Calculated properties

Si0.5Ge0.5(100)-(2×1), with one H on each dimer atom, then modified (H replaced by Cl: 4.9 per nm²), recoil ejection of GeCl from the surface, kick along the outward normal to the group GeCl as a whole, which has 2 Ge-Ge and 1 Ge-Si bonds to the surface and whose Ge lies 2.06 Å below the highest atom, 1.22 nm² cell at 0 K, one trajectory after a recoil of 7.038 eV / r²SCAN molecular dynamics / kinetic energy of the GeCl along the normal (at 176.79 fs) 0.62 eV / kinetic energy of the GeCl along the normal (at 227.39 fs) 0.43 eV